Calculated properties

According to HISS, H(i)–H(i) in baddeleyite-type HfO2 (total spin moment of 0 μB in the +2 charge state and 1 μB in the +1 charge state) (remark: one charge is never the lowest (negative U); the pair isn't bound at some charges; the host also self-traps holes; such values missed their lab check) has a vertical transition energy for radiative hole capture, initial charge state +1 of 4.97 eV.
According to hybrid DFT (HSE06), La-doped wurtzite Al0.83Sc0.17N with La on 12.5% of cation sites (no applied stress, one SQS realization with cell contents Al34Sc8La6N48, uniformly poled (one domain)) (remark: the same calculation in r2SCAN+rVV10 missed its lab check) has a d33 piezoelectric coefficient of 14.5 pm/V, a d31 piezoelectric coefficient of -5.9 pm/V, a d15 piezoelectric coefficient of -5.6 pm/V and a d33,f of a substrate-clamped film along the c axis of 8.84 pm/V.
According to DFT (r2SCAN), a Zn atom (neighbours O at 2.06, 2.06, 2.07, 2.11 and 2.12 Å; H at 2.13 Å; nearest metal Zn at 2.77 Å; 2.13 Å from the defect) at interstitial H (charge 0; as H on metal; nearest metals Zn at 1.7 Å, Zn at 2.1 Å, Zn at 2.8 Å, Zn at 3.0 Å and Zn at 3.1 Å) in amorphous indium zinc oxide with an atomic In:Zn ratio of 1:3 (remark: a learned potential made the glass; the structure isn't a minimum in HSE06; the isotropic part lacks core polarization; this form is never the stable one in HSE06) has a ⁶⁷Zn Fermi contact coupling constant of -19.1 MHz, a ⁶⁷Zn HFC tensor principal value of least magnitude of -15.8 MHz, a ⁶⁷Zn hyperfine principal value (intermediate in magnitude) of -19.5 MHz and a largest-magnitude ⁶⁷Zn A-tensor principal component of -21.9 MHz.
According to vdW-DF2, AlMe3 adsorbed on bare Re(0001) (coverage 0.95 per nm², intact) (remark: the same calculation in r2SCAN+rVV10 missed its lab check; counts from the monomer, though the vapour can be largely dimers) has a binding energy to the surface (negative if bound) of -0.74 eV.
At the ωB97M-V//ωB97X-D3(BJ) level, the reaction PtOCl⁺(g) → PtO(g) + Cl⁺(g) (remark: not checked against measurements) shows a fragmentation energy at 0 K of 5.79 eV.
At the DFT (r2SCAN) level, solute Ni atoms in trigonal Nb2N in P-31m (chemical potentials bounded by the elemental phases or spontaneous vacancy formation, competing compounds not considered) (remark: not checked against measurements) shows an activation energy for interstitial diffusion at equilibrium under Nb-rich conditions, referenced to the most stable site of 2.46 eV and an activation energy for interstitial diffusion at equilibrium under N-rich conditions, referenced to the most stable site of 3.79 eV.
At the r2SCAN+rVV10 level, the reaction SiH4(g) → SiH3* + H* (dissociative adsorption) at the two atoms of one dimer (bare Si and bare Si) on clean Si(001)-(2×1) with one subsurface Ge atom just below the reaction site (surface supercell of 2.36 nm²) (remark: this method missed its lab check on barriers) shows an Ea from the adsorbed state of 0.23 eV, a transition-state energy relative to the separated reactants of -0.19 eV and a barrier for the reverse reaction of 2.10 eV.
At the DFT (r2SCAN) level, hexagonal ReB2 (remark: not checked against measurements) shows an e-ph coupling constant of 0.230, a λtr along the a axis of 0.283, a transport electron-phonon coupling strength λtr for current along c of 0.264 and an Allen-Dynes logarithmic average phonon frequency of 35.4 meV.
At the DD-PBE0 on HSE06 geometries level, V(In)–Sn(In) in bixbyite In2O3 (charge -1, spin 1/2, on the In site with 6 O at a mean 2.18 Å and the In site with 6 O at a mean 2.19 Å, about C1 symmetry, nucleus: In with 6 O at 2.12 to 2.23 Å, 4.7 Å from the atom with the most spin) (remark: this charge is never the stable one; the isotropic part lacks core polarization) shows an isotropic part of the ¹¹⁵In hyperfine interaction of -18.9 MHz and an axial hyperfine parameter b for indium-115 (with A∥ = a + 2b) of 1.00 MHz.
According to DLPNO-CCSD(T)/CBS//B3LYP-D4 plus ωB97M-V/SMD solvation, aqueous Si–H oxidation of SiH3-H with peracetic acid as the oxidant (3 additional explicit water molecules, 1 M etchant, single-step oxidation) (remark: this method missed its lab check) has a Gibbs energy of activation at 25 °C taken as the largest increase from the reactants or any preceding minimum of 135.6 kJ mol⁻¹ and a log₁₀(k_TST/s⁻¹) per bond (25 °C, [etchant] = 1 M) of -11.0.
According to scalar-relativistic r2SCAN, a pair of neutral Be and Rh atoms in vacuum (lowest-lying state found, unrestricted orbitals) has a number of spin-up minus spin-down electrons with the atoms 0.125 Å apart of 1, a number of spin-up minus spin-down electrons with the atoms 0.15 Å apart of 1, a number of spin-up minus spin-down electrons with the atoms 0.2 Å apart of 1, a number of spin-up minus spin-down electrons with the atoms 0.25 Å apart of 1, a number of spin-up minus spin-down electrons with the atoms 0.3 Å apart of 1 and a number of spin-up minus spin-down electrons with the atoms 0.35 Å apart of 1.
According to ωB97M-V//ωB97X-D3(BJ), gaseous BCl2(OSiH3) (name: dichloro(siloxy)borane) (remark: the ion is at best metastable) has an RMS radius of the excess-electron orbital in the relaxed anion of 1.9 Å.
According to r2SCAN+rVV10, a free-standing (100) slab of tetragonal (P42/nmc) ZrO2 with 8 cation layers (uncapped and unpassivated, modeled in a 2×1 cell, hkl referred to a 3.6 × 3.6 × 5.2 Å unit cell) (remark: not checked against measurements) has an energy of the uncleaved crystal above the bulk monoclinic phase (space group P21/c) of 60.9 meV per cation.
According to r2SCAN+rVV10, the band of the O-H stretch of weakly hydrogen-bonded OH bonded to Si (one mode per cell) on SiO2(101) (α-cristobalite) terminated by 2.4 OH and 2.4 trimethylsilyloxy groups per nm² (simulation cell of 1.6 nm²) (remark: one of several forms of this termination) has a mean internuclear distance r of the bonds taking part in the stretch of 0.963 Å, an interatomic force constant along the bond axis, from the Cartesian Hessian of 49.3 eV/Å² and a hydrogen-bonded H···C separation of 2.49 Å.
At the r2SCAN with semicore states level, a Ga atom (bonded to 4 O at 1.83 to 1.96 Å) in amorphous InGaZnO4 (cooled at 270 K/ps) (defect-free, quenched sample 3) (remark: such values missed their lab check; a learned potential made the glass) shows a C_Q (e²qQ/h) of ⁷¹Ga of 22.0 MHz.
At the DFT (r2SCAN) level, Sc on B's site at the intrinsic stacking fault on (111) in BN in F-43m (charge 0) (remark: not checked against measurements) shows a segregation energy at the site closest to the fault plane (negative = bound) of -0.721 eV and a change in fault energy per 1% of sites, estimated for a dilute random solid solution of -28.3 mJ/m².